Computed values

At the DFT-PBEsol level, GaScSi2O7 (space group C2) shows a directionally averaged hole effective mass (harmonic mean) of 2.250 m₀.